First-principles data

Compound, Space group, System, Functional, Remark, Result, experimental value
NdVO4, I41/amd, -, HSE, 4f levels left out, computed Eg^dir 4.52 eV, "optical gap = 3.72 eV (zircon, single crystal, 298 K, direct, optical absorption)"
spinel MgIn2O4, -, -, r²SCAN, -, heat of formation -2.13 eV atom⁻¹, -
Sc3O4Cl, Cmcm, -, r²SCAN, -, average volume per atom 13.8 Å³ per atom, -
AgCuCdGeSe4, I-4, -, HSE06+D3, -, net magnetization 0.00 μB per atom, -
Y4Ga3Ge, Pmm2, -, r²SCAN, the magnetic order is undecided, net magnetization 0.16 μB per atom, -
Ca4Bi2O9, P-3c1, -, r2SCANh, -, average volume per atom 14.3 Å³ per atom, -
KGaTe2, I-42d, -, r2SCAN+rVV10, -, net magnetization 0.00 μB per atom, -
Cr5B3, I4/mcm, "(001) slab, nonmagnetic calculation", r²SCAN, -, E_surf 3.61 J/m2, -
Rb4TiO4, P-1, -, TASK, -, computed smallest vertical gap minus fundamental gap at the TASK level 0.09 eV, -
Ho2CCl2, R-3m, (0001) surface, r2SCAN+rVV10, 4f levels left out, VBM depth below vacuum 5.97 eV, -
TaNb2B2, P4/mbm, (210) slab, r²SCAN, -, vacuum work function 4.45 eV, -
B20 RuSi, -, -, HSE, -, maximum directional lattice thermal conductivity κ_lat at T = 300 K (BTE with HSE06 force constants) 19.62 W/m·K, -
NaCu3F7, C2/c, -, r2SCAN+U, -, shear modulus μ 31 GPa; elastic modulus 81 GPa, -
Zr6N2H, Pnnm, -, r²SCAN, -, shear modulus μ 76 GPa; elastic modulus 194 GPa, -
Hf(SO4)2, Pnma, -, r²SCAN, -, shear modulus μ 45 GPa; elastic modulus 116 GPa, -
Ba4BiSbO, I4mm, -, HSE, -, computed Eg^dir 1.12 eV, -
Bi2Ge2S5, P-3m1, -, r2SCAN+D4, -, average volume per atom 23.6 Å³ per atom, -
La3Re2O10, C2/m, -, r²SCAN, -, maximum atomic magnetic moment μ_max 0.16 Bohr magnetons; net magnetization 0.00 T; energy of the lowest non-ferromagnetic order relative to the ferromagnetic state -4 meV per magnetic atom, -
V2(SO4)3, P21/c, -, r2SCAN+U, -, mass density 3.09 g cm⁻³; decomposition energy ΔEd (compound minus competing phases) -71 meV atom⁻¹, -
InSn2I5, I4/mcm, -, r2SCAN+rVV10, -, net magnetization 0.00 μB per atom, -
Hf3Si, P42/n, -, r²SCAN, -, incompressibility 133 GPa, -
NaScCl4, Pbcn, "temperature: 300, grain: 20, mass of: Sc, mass: 300.0", "Boltzmann equation in r2SCAN, with Sc's mass set to 300", -, mean LTC at 300 K and 20 nm grain size from BTE calculations with the r2SCAN meta-GGA after changing one element's atomic mass 0.43 W/m·K, -
Ba6Ni5O15, R32, -, r²SCAN, -, shear modulus μ 51 GPa; elastic modulus 132 GPa, -
ilmenite NaNbO3, -, -, r²SCAN, -, mass density 4.25 g cm⁻³; decomposition energy ΔEd (compound minus competing phases) -49 meV atom⁻¹; E_coh 5.95 eV atom⁻¹, "NaNbO3 (orthorhombic, Pbcm): density = 4.55 g/cm³"
orthorhombic Nd2TiO5, -, (210) slab, r²SCAN, -, E_surf 0.81 J/m2, -
ZrTa2Al4, I4/mmm, -, r²SCAN, -, mass density 7.66 g cm⁻³; decomposition energy ΔEd (compound minus competing phases) 28 meV atom⁻¹; E_coh 5.54 eV atom⁻¹; N(EF) 0.23 per eV per atom, -
MgSc2S4 thiospinel, -, (210) slab, r²SCAN, -, E_surf 0.82 J/m2, -
Cu2Sn, P63/mmc, -, vdW-DF3-opt2, -, average volume per atom 15.9 Å³ per atom, -
Sm2(CN2)3, C2/m, -, DD-RSH-CAM, 4f levels left out, computed DD-RSH-CAM minimum direct gap minus fundamental gap 0.16 eV, -
Bi2SeS2, R3m, (11-20) slab, r2SCAN+rVV10, -, E_surf 0.57 J/m2, -
K2VTe3O12, R-3m, (10-11) surface, r²SCAN, -, E_surf 0.71 J/m2, -
chalcopyrite CuGaS2, I-42d, -, r2SCAN's bands fitted to HSE06's (with spin-orbit coupling), -, band gap used in the calculation (HSE06 with spin-orbit coupling) 2.15 eV, -